ωB97X-D3(BJ) gives the transition state of the gas-phase oxidative addition MoCp(CO)(NO) + SiH2Cl2 → Mo(SiH2Cl)CpCl(CO)(NO) (singlet path) a d(Si–Cl) of the breaking bond of 2.18 Å, an order of the breaking silicon-chlorine bond from Mayer analysis of 0.81, a length of the developing molybdenum–silicon bond of 2.78 Å, a Mayer's bond order for the nascent molybdenum-silicon bond of 0.34, a length of the developing molybdenum–chlorine bond of 2.50 Å and a Mayer's bond order for the nascent molybdenum-chlorine bond of 0.52. r2SCAN meta-GGA predicts that an O atom (bonded to 4 Zn; 2.98 Å from the defect) at an O vacancy (charge 0; the missing O was bonded to 4 Zn; nearest metals Zn at 1.4 Å, Zn at 1.7 Å, Zn at 2.1 Å, Zn at 2.5 Å and Zn at 3.6 Å) in a-InZnO (In:Zn = 1:5) (remark: such values missed their lab check; a learned potential made the glass) has a ¹⁷O QCC (C_Q) of 1.78 MHz and an EFG tensor asymmetry of 0.32. transition-state theory on rev-vdW-DF2//r2SCAN+rVV10 gives H2 adsorbed on amorphous TiO2 slab with a coverage of 4.1 OH nm⁻², holding the O-Ru(PhEt)(Et-chd·H)* complex from addition of Ru(PhEt)(Et-chd) to O-H* (1.46 nm² cell) (remark: not checked against measurements; one patch of a glass that a learned potential made; the precursor's own reaction is doubtful) a kB T² d ln k_des/dT for molecular desorption at 250 °C of 0.01 eV, a decadic logarithm of the molecular desorption rate constant in s⁻¹ at 150 °C of 12.5, a decadic logarithm of the molecular desorption rate constant in s⁻¹ at 250 °C of 12.6, a decadic logarithm of the molecular desorption rate constant in s⁻¹ at 350 °C of 12.6 and a decadic logarithm of the molecular desorption rate constant in s⁻¹ at 450 °C of 12.5. RPBE ΔSCF on r2SCAN+rVV10 geometries predicts that a C atom (bonded to 3 H and C; 2.4 Å above the adsorbate-free surface's top heavy atom) of intact adsorbed C2H6 on (2×2) phase of fcc-site O on Ir(111) at 1/4 ML coverage (coverage 0.98 per nm²) (remark: not checked against measurements) has a ΔBE(C 1s) vs. C bonded to 3 H and C in C2H6(g) after adding Φ of the adsorbate-free surface of -1.24 eV. PBE0-D3(BJ)//ωB97X-D3(BJ) predicts that the unimolecular decomposition of ClO2F(g) to ClOF(g) and O(g) (remark: not checked against measurements) has a bond strength (BDE, 0 K) of 3.13 eV. optB86b-vdW predicts that an antiparallel bilayer of MoS2 sliding from AbA BaB to AbA CbC stacking (sites lettered from the bottom, anions in capitals) (remark: not checked against measurements; sensitive to the choice of valence shells) has an interlayer E_bind for AbA BaB stacking of 25.15 meV/Å^2, a sliding energy barrier from AbA BaB stacking of 21.46 meV per unit cell, an area-normalized sliding barrier from the AbA BaB state of 2.480 meV/Å^2, an interlayer sliding barrier starting from AbA CbC stacking of 5.89 meV per unit cell and a maximum interlayer shear stress for sliding out of AbA BaB stacking of 567 MPa. transition-state theory on rev-vdW-DF2//r2SCAN+rVV10 gives the reaction Hf(MeCp)2Me(OMe) → Hf(MeCp)2(OMe)* + Me* (Hf(MeCp)2Me(OMe) = methoxo(methyl)bis(methylcyclopentadienyl)hafnium) at a full inhibitor layer of acetic acid (bound by AcOH → C2H3O2* + ½ H2; 7.4 per nm²), less one molecule per cell, on clean W(110) (1.48 nm² cell, gas at 10 Pa) (remark: not checked against measurements; from a constrained structure, not a true saddle; the final products' energy is unknown; the inhibitors move aside, over an unknown barrier; with estimated vibrations) a log10 of the net turnover frequency in s⁻¹ at 150 °C, neglecting competing reactions of -47.8, a log10 of the net turnover frequency in s⁻¹ at 250 °C, neglecting competing reactions of -39.7 and a log10 of the net turnover frequency in s⁻¹ at 350 °C, neglecting competing reactions of -34.1. r2SCAN meta-GGA gives P substituting for Cu at the coincidence interface of Al-terminated θ-CuAl2(001) with TiN(001) (one solute atom per 0.72 nm², matched at 1:4 surface cells, rotated by 0°, TiN strained by 0.3% and 0.3%) (remark: not checked against measurements; an idealized interface, with no sites tried inside the TiN) a ΔE_seg (substitutional site in bulk CuAl2 → TiN fracture surface, < 0 if bound) of 0.08 eV. optB86b-vdW gives a stack of two identically oriented MoSe2 monolayers gliding from the AbA BcB to the AbA CaC arrangement (under a vertical pressure of 4 GPa, sites lettered from the bottom, anions in capitals) (remark: the same calculation in r2SCAN+rVV10 missed its lab check; sensitive to the choice of valence shells) a width of a shear domain wall in the Frenkel–Kontorova model of 2.37 nm. r2SCAN+rVV10//rev-vdW-DF2 gives the elementary step Ru(CH2CHCH2)2* + * → Ru(CH2CHCH2)(CH2CHCH)* + H* on Ru(0001) (remark: the same calculation in rev-vdW-DF2 missed its lab check; the barrier may be far too high, as the path may not begin at the reactant's lowest pose) a barrier height from the adsorbed reactant to the transition state of 0.52 eV. r2SCAN meta-GGA gives an In atom (bonded to 5 O; 3.94 Å from the defect) at interstitial H (charge +1; as a hydroxyl; nearest metals Zn at 2.4 Å, Zn at 2.4 Å, In at 2.5 Å, Ga at 2.6 Å and Ga at 2.9 Å) in amorphous InGaZnO4 cooled from the melt at 3 K/ps (remark: not checked against measurements; a learned potential made the glass; includes a lasting rearrangement of the glass; without the cell's charged background, about 0.2 eV higher per unit of positive charge; with the core hole its sign may differ) an initial-state In 1s binding energy relative to the average for indium in the defect-free film of -0.28 eV and an In 1s binding energy shift in the initial-state approximation, relative to the same atom without the defect of 0.00 eV. HSE06 hybrid DFT gives a Si3≡C• dangling bond near the Al2O3/4H-SiC(0001) interface (1.0 Å into the 4H-SiC from interface 2, the C face, (000-1), of 4H-SiC against Al2O3, total charge +1, reaction: among the atoms of C-H + H on an anion, a step that breaks C-H, O-Al and O-H and forms C-H, O-H and Al-O) (remark: one path at one site in one model; a more direct path may be much lower; not checked against measurements) an energy of the transition state relative to the neutral dangling bond alone, H2 in the gas and a hole at the valence edge of 4H-SiC of -1.22 eV. ωB97M-V//ωB97X-D3(BJ) gives RuH(CO)4⁻(g) → Ru(CO)4(g) + H⁻(g) (remark: not checked against measurements) a D(0 K) of 4.07 eV. LAK ΔSCF on r2SCAN geometries gives an O atom (neighbours Zn at 2.03 Å (which has 4 O), In at 2.15 Å (5 O), In at 2.28 Å (5 O), In at 2.32 Å (5 O); 2.6 Å from the defect) at an O vacancy (charge +2; the missing O was bonded to 4 In and 1 Zn; nearest metals Zn at 2.2 Å, In at 2.5 Å, In at 2.6 Å, In at 2.7 Å and In at 2.8 Å) in a-InZnO (In:Zn = 5:1) (remark: not checked against measurements; a learned potential made the glass; without the cell's charged background, about 0.2 eV higher per unit of positive charge) an O 1s XPS binding energy shift vs. the mean over O atoms in the defect-free film of 0.36 eV. r2SCAN + spin-orbit coupling + Boltzmann transport with a constant mean free path gives Lu3NiGa5 [P-62m] (r2SCAN structure) (remark: the same calculation in r2SCAN missed its lab check; the mean Hall coefficient's sign depends on the scattering that is assumed) an ordinary RH at 295 K (H ∥ a, low-field limit, negative if electron-like) of 0.113 ×10⁻¹⁰ m³/C, a low-field ordinary Hall coefficient RH at 295 K for B ∥ c of -5.06 ×10⁻¹⁰ m³/C and a directionally averaged low-field Hall coefficient R0 at T = 295 K of -1.61 ×10⁻¹⁰ m³/C. GGA-PBEsol predicts that perovskite SrTiO3 with 1 La for Sr and 1 Ga for Ti in 8 formula units (one quasi-random cell, stress-free, space group P1, pseudocubic axes a ≤ b ≤ c, single domain at 0 K and fixed strain) (remark: the same calculation in r2SCAN+rVV10 missed its lab check; functionals disagree on how polar it is; seems to include a switch that may be irreversible; the cell is polar, so this may be a frozen ferroelectric's response; omits the quantum motion that keeps real SrTiO3 non-polar) has an εr along c between E = −1 and +1 MV/cm of 209, a field-induced polarisation along c at 1 MV/cm, stiffer sense of 14.02 μC/cm², an energy storage density at 1 MV/cm in the stiffer direction along the c axis of 5.04 J/cm³, an induced dipole moment per unit volume at 1 MV/cm along +c or −c, whichever is dielectrically softer of 22.75 μC/cm² and a stored energy density W at E = 1 MV/cm (E ∥ c, softer sense) of 6.70 J/cm³. HSE06 on r2SCAN geometries (VASP) predicts that Pb_Si at the (111) CTB in elemental silicon [Fd-3m, #227] (charge 0) (remark: not checked against measurements) has an E_seg at the site nearest the fault plane, negative for binding of -0.070 eV. LAK on r2SCAN geometries predicts that an O atom (bonded to 1 In, 1 Ga and 1 Zn; 3.81 Å from the defect) at interstitial H (charge -1; as a hydroxyl; nearest metals Zn at 2.4 Å, Zn at 2.5 Å, In at 2.7 Å, Zn at 2.9 Å and Zn at 3.3 Å) in amorphous phase of In-Ga-Zn-O with 5:1:6 cation stoichiometry (remark: such values missed their lab check; a learned potential made the glass; it may ionize in a larger cell; metals trap two of the electrons, and in HSE06 such forms are almost never as stable as charge +1; the sign means little, as η is near 1) has a ¹⁷O QCC (C_Q) of -3.16 MHz. r2SCAN+rVV10 gives polar orthorhombic (Pca21) Hf0.5Zr0.5O2 with Ce on 12.5% of the cation sites (stress-free, one quasi-random Hf14Zr14Ce4O64 cell, single domain, axis 1 the long one and 3 along the polarization as counted from fluorite) (remark: not checked against measurements) a piezoelectric modulus d33 of -3.0 pm/V, a piezoelectric modulus d31 of -2.1 pm/V, a piezoelectric modulus d32 of -2.2 pm/V, a piezoelectric modulus d15 of -2.1 pm/V, a piezoelectric modulus d24 of 7.9 pm/V and a d33,f (clamped film, along c) of -4.44 pm/V. DD-PBE0 on HSE06 geometries gives a Mg_In center in bixbyite indium sesquioxide [Ia-3, #206] (charge +1, spin 1, on the In site with 6 O at a mean 2.19 Å, about C1 symmetry, nucleus: In with 5 O at 2.08 to 2.20 Å, 2.53 Å from the atom with the most spin) (remark: a lower, rearranged state exists) a CQ(¹¹⁵In) of -137 MHz and an atomic spin population (Voronoi partitioning) of -0.006 electrons. scalar-relativistic CCSD(T) gives a neutral Cl atom interacting with a neutral V atom in vacuum (lowest electronic state found, classical scattering by the repulsive part of the potential, by centre-of-mass energy) (remark: not checked against measurements; less sure, as one determinant describes the pair poorly) a transport cross-section σtr at E = 100 eV of 3.20 Å², a transport cross-section σtr at E = 300 eV of 1.89 Å², a transport cross-section σtr at E = 1000 eV of 0.919 Å² and a transport cross-section σtr at E = 3000 eV of 0.414 Å². r2SCAN meta-GGA gives extra O atom at an interstitial site near the SiO2/Si3N4 interface (5.5 Å into the amorphous SiO2 from interface 1, bonded to 2 Si at charge 0, bonded to 2 Si at charge -2, Fermi level at the VBM of amorphous Si3N4, against O2 molecules) (remark: one site in one model; the defect moves or rebonds away from this site; not checked against measurements) a defect formation energy E_f for q = 0 of 1.05 eV. transition-state theory on r2SCAN+rVV10 gives one CO2 molecule in organosilicate glass (SiCOH) with one methyl group to three Si (modelled as Si30C10O55H30) (at one cell's bottleneck, centred 1.24 Å from the nearest atom of the undisturbed glass, closest contact C to H 2.37 Å) (remark: not checked against measurements; the glass is a bond-switching model; one of the path's saddles is unconfirmed, so the barrier may be too low; uncertain by an order of magnitude or more; a real film may be far more permeable) a decimal logarithm of the permeability P (mol m⁻¹ s⁻¹ Pa⁻¹) of that simulation cell in the dilute-gas limit at 200 °C of -17.2 and a decimal logarithm of the permeability P (mol m⁻¹ s⁻¹ Pa⁻¹) of that simulation cell in the dilute-gas limit at 400 °C of -16.5. r2SCAN ΔSCF on r2SCAN+rVV10 geometries predicts that a C atom (in C6H16HfN2; bonded to 2 H, N and C; one of 2 alike) of the adsorbed product of the step O-H* + O-Hf(NEtMe)3* → (O)2Hf(NEtMe)2* + HNEtMe (earlier: Hf(NEtMe)4 binds at O-H and loses NEtMe as HNEtMe) on hydroxylated hexagonal La2O3(0001) surface at a coverage of 10.0 OH nm⁻² (coverage 0.83 per nm²) (remark: not checked against measurements; one of several forms of this termination; the surface is metastable, as it has a lower form; the product may have lower forms; a little less sure, as it converged slowly) has a carbon 1s core-electron binding energy shift (ΔCEBE) from C bonded to 2 H, N and C in gaseous tetrakis(ethylmethylamino)hafnium of -1.65 eV and a final-state (screening) part of the C 1s shift (relative to C bonded to 2 H, N and C in gaseous Hf(NEtMe)4) of -0.85 eV.